According to r²SCAN, volume diffusion of Ta in fcc Ir (remark: this method missed its lab check) has an Em(Ta_Ir–V_Ir) of 2.84 eV.